When polar orthorhombic (Pca21) ZrO2 with Mg on 6.25% of the cation sites and compensating vacancies on 3.12% of the O sites ((001) film at +2% biaxial strain, one quasi-random Zr30Mg2O62 cell, uniform polarization reversal with the polar and spacer layers swapping roles) is calculated with r²SCAN+rVV10, the volume per cation at the transition state is 34.80 Å³ and the theoretical bandgap (at the transition state) is 4.2 eV.
When polar orthorhombic (Pca21) ZrO2 with V on 6.25% of the cation sites and N on 3.12% of the anion sites (stress-free, one quasi-random Zr30V2O62N2 cell, lowest unconstrained path found for polarization reversal in 32 formula units) is calculated with r²SCAN+rVV10, the volume per cation at the transition state is 33.95 Å³ and the theoretical bandgap (at the transition state) is 2.6 eV.
We ran r²SCAN+rVV10 on Ca-doped polar orthorhombic Hf0.5Zr0.5O2 (Pca2₁) with Ca on 6.25% of cation sites and charge-compensating vacancies on 3.12% of O sites (coherent with the (111) plane of the polar phase at +2% biaxial strain, in its own most stable orientation, one SQS supercell (Hf15Zr15Ca2O62)) and found that its cell volume normalized per cation site is 34.51 Å³ and its average biaxial film stress σf (compressive negative) is 5.8 GPa.
When lutetium-doped HfO2, antipolar orthorhombic phase (Pbca), 6.25% of cation sites doped, 1.56% of oxygen sites vacant as compensation (coherent with the (111) plane of the polar phase at +2% biaxial strain, in its own most stable orientation, one SQS supercell (Hf30Lu2O63)) is calculated with r²SCAN+rVV10, the cell volume normalized per cation site is 33.97 Å³ and the average biaxial film stress σf (compressive negative) is 7.7 GPa.
We ran r²SCAN+rVV10 on Tb-doped polar orthorhombic HfO2 (Pca2₁) with Tb on 18.8% of cation sites and charge-compensating vacancies on 4.69% of O sites (no applied stress, one SQS realization with cell contents Hf26Tb6O61) (remark: the polar phase is strongly distorted) and found that its cell volume normalized per cation site is 34.17 Å³ and its mean polar displacement of the anions from their fluorite sites is 0.189 Å.
When polar orthorhombic (Pca21) Hf0.5Zr0.5O2 with Al on 3.12% of the cation sites, Gd on 3.12% of the cation sites and compensating vacancies on 1.56% of the O sites (stress-free, one quasi-random Hf15Zr15AlGdO63 cell, uniform polarization reversal with oxygen crossing the cation planes, through Pbcm) is calculated with r²SCAN+rVV10 (remark: 4f levels left out), the volume per cation at the transition state is 32.91 Å³ and the theoretical bandgap (at the transition state) is 4.0 eV.
When Ti-doped polar orthorhombic HfO2 (Pca2₁) with Ti on 12.5% of cation sites ((111) film, -2% biaxial strain, one Hf28Ti4O64 SQS, lowest-barrier unconstrained switching path found, 32 f.u.) is calculated with r²SCAN+rVV10, the volume per cation at the transition state is 31.81 Å³ and the theoretical bandgap (at the transition state) is 3.4 eV.
When Y,P-codoped polar orthorhombic HfO2 (Pca2₁) with 3.12% Y and 3.12% P on the cation sites (mechanically free, single SQS configuration Hf30YPO64, uniform polarization flip, spacer layers turn polar and polar layers turn into spacers) is calculated with r²SCAN+rVV10 (remark: another path to the same state is lower), the volume per cation at the transition state is 36.11 Å³ and the theoretical bandgap (at the transition state) is 4.8 eV.
We ran r²SCAN+rVV10 on antipolar orthorhombic (Pbca) HfO2 with Y on 12.5% of the cation sites, Ti on 6.25% of the cation sites and compensating vacancies on 3.12% of the O sites (stress-free, one quasi-random Hf26Y4Ti2O62 cell) and found that its cell volume normalized per cation site is 33.51 Å³.
When wurtzite AlN with Be on 16.7% of the cation sites and Zr on 16.7% of the cation sites (stress-free, one quasi-random Al32Be8Zr8N48 cell, lowest unconstrained path found for polarization reversal in 48 formula units) is calculated with r²SCAN+rVV10, the volume per cation at the transition state is 21.60 Å³, the axial ratio c/a at the transition state is 1.552 and the theoretical bandgap (at the transition state) is 2.4 eV.
We ran r²SCAN+rVV10 on polar orthorhombic (Pca21) ZrO2 with Sr on 3.12% of the cation sites, compensating vacancies on 1.56% of the O sites and uncompensated vacancies on 3.12% of the O sites (stress-free, one quasi-random Zr31SrO61 cell, uniform polarization reversal with the polar and spacer layers swapping roles) and found that its volume per cation at the transition state is 34.12 Å³ and its theoretical bandgap (at the transition state) is 1.3 eV.
We ran r²SCAN+rVV10 on Ho-doped polar orthorhombic HfO2 (Pca2₁) with Ho on 6.25% of cation sites and charge-compensating vacancies on 1.56% of O sites (zero stress, single Hf30Ho2O63 SQS, lowest-energy unconstrained switching path found, 32 f.u. reversed) (remark: 4f levels left out) and found that its volume per cation at the transition state is 33.20 Å³ and its theoretical bandgap (at the transition state) is 3.8 eV.
When the orthorhombic antipolar polymorph of ZrO2 with Pbca symmetry (lattice-matched to the polar phase's (101) plane under +1% biaxial strain, in its own preferred orientation by energy) is calculated with r²SCAN+rVV10, the cell volume normalized per cation site is 34.10 Å³ and the average biaxial film stress σf (compressive negative) is 4.4 GPa.
When wurtzite Al0.67Sc0.33N with Mg on 8.33% of the cation sites and Si on 8.33% of the cation sites (stress-free, one quasi-random Al24Sc16Si4Mg4N48 cell, lowest unconstrained path found for polarization reversal in 48 formula units) is calculated with r²SCAN+rVV10, the volume per cation at the transition state is 23.49 Å³, the axial ratio c/a at the transition state is 1.546 and the theoretical bandgap (at the transition state) is 2.9 eV.
When layered hexagonal GaN alloyed with Mg and Sn (16.7% and 16.7% of the cation sublattice, respectively), flat layers imposed (no applied stress, one SQS realization with cell contents Ga32Mg8Sn8N48) is calculated with r²SCAN+rVV10, the cell volume normalized per cation site is 23.41 Å³ and the ratio of the c to the a lattice parameter is 1.363.
When polar orthorhombic (Pca21) ZrO2 with Ce on 12.5% of the cation sites ((111) film at -2% biaxial strain, one quasi-random Zr28Ce4O64 cell, uniform polarization reversal with the polar and spacer layers swapping roles) is calculated with r²SCAN+rVV10, the volume per cation at the transition state is 34.41 Å³ and the theoretical bandgap (at the transition state) is 2.5 eV.
When Y,Ta-codoped polar orthorhombic HfO2 (Pca2₁) with 6.25% Y and 6.25% Ta on the cation sites (coherent with the (001) plane of the polar phase at 0% biaxial strain, in its own most stable orientation, one SQS supercell (Hf28Y2Ta2O64)) is calculated with r²SCAN+rVV10, the cell volume normalized per cation site is 33.30 Å³ and the average biaxial film stress σf (compressive negative) is 0.0 GPa.
We ran r²SCAN+rVV10 on zinc blende AlN with Fe on 16.7% of the cation sites (stress-free, one quasi-random Al40Fe8N48 cell) (remark: an electronic state is unsure) and found that its cell volume normalized per cation site is 21.22 Å³ and its net cell spin moment with initial moments aligned parallel is 40 μ_B.
We ran r²SCAN+rVV10 on polar orthorhombic (Pca21) HfO2 with Tb on 6.25% of the cation sites and compensating vacancies on 1.56% of the O sites (stress-free, one quasi-random Hf30Tb2O63 cell) and found that its cell volume normalized per cation site is 33.53 Å³ and its mean polar displacement of the anions from their fluorite sites is 0.274 Å.
When the rock-salt phase of AlN containing 6.25 at.% Ca (cation basis) with a compensating N-site vacancy fraction of 2.08% (no applied stress, one SQS realization with cell contents Al45Ca3N47) is calculated with r²SCAN+rVV10, the cell volume normalized per cation site is 17.24 Å³.